Calculated properties

Ta₃TiN₄ [P6̄m2] / HSEsol / calculated band gap 0.00 eV
Al₂MgSe₄ [Fd3̄m] / HSE06 / calculated direct band gap 2.670 eV
Ti5Ga [Cmmm] / LDA / density of electronic states g(E) within roughly 0.2 eV on either side of the Fermi level 1.275 states/eV per atom
MgTi2C [R3m] / vdW-DF2 (remark: doubtful: it includes the strain energy of another functional's geometry) / formation energy from the elements -0.47 eV per atom
WTa₂GeSi₅ [C2] / rVV10 (remark: doubtful: it includes the strain energy of another functional's geometry) / formation energy from the elements -0.18 eV per atom
GaIn₃ [Pm3̄m] / r2SCAN / density of electronic states g(E) within roughly 0.2 eV on either side of the Fermi level 0.456 states/eV per atom
SnGeTiO₆ [P312] / PBEsol (remark: without LO-TO splitting) / highest optical phonon frequency at Γ 713 1/cm
SrNb2Si2C [P4/mmm] / HSE06 / lowest Γ-point phonon frequency excluding acoustic modes (imaginary reported as negative) 131.7 1/cm